Computed values

Ba₃SnTi₂O₉ (P4/mmm), uniaxial strain ∥ [001]: +1.6%, transverse dimensions constant | DFT-PBE | harmonic average of the effective mass of holes over crystal directions: 1.305 m_e | strain energy: 2.531 meV per atom | axial stress under uniaxial loading (tensile positive): 3.953 GPa
K₂TaSbO₆ (P4/mmm) | DFT-PBEsol (remark: doubtful) | harmonic average of the effective mass of holes over crystal directions: 1.198 m_e
ZnSnO2 (P4mm) | PBE+D3(BJ)+U | harmonic average of the effective mass of holes over crystal directions: 1.445 m_e
Na₂KBiF₆ (Fm3̄m) | PW91 | harmonic average of the effective mass of holes over crystal directions: 1.755 m_e